Simulation summary

When monoclinic Cu2CrAlO4 (space group C2/m) is calculated with AM05+U, the largest spin moment on one atom is 2.967 μB.
When MgMnPt4Au2N2 (space group I4/mmm) is calculated with HISS (remark: not the ground state), the magnetic moment is 0.41 μB per atom.
We ran PBEsol+DMFT on Ni3Sb (space group I4/mmm) and found that its calculated band gap is 0.00 eV.
When L12 Ag3Mg is calculated with vdW-DF3-opt1, the calculated band gap is 0.00 eV.
When tetragonal lithia (space group P42/mnm) is calculated with DFT-HSE06, the calculated band gap is 5.19 eV. When Li2O (Fm-3m) is measured, the band gap is 8.0 eV (single crystal).
We ran SG4 on rhombohedral CsLaO2 (space group R-3m) and found that its calculated band gap is 2.51 eV.
We ran DFT-HSE06 on Ta2MoN3 (space group R32) (+2% uniaxial strain along [0001]) and found that its volume is 10.5 Å³ per atom.
When tetragonal GaAl2As2Sb (space group I-4m2) (at 3 GPa) is calculated with DFT-r2SCAN, the mean lattice thermal conductivity at 300 K is 37.54 W/(m K), the lattice thermal conductivity across the c axis at 300 K is 40.77 W/(m K) and the mean lattice thermal conductivity at 300 K with a single isotope of each element is 38.18 W/(m K).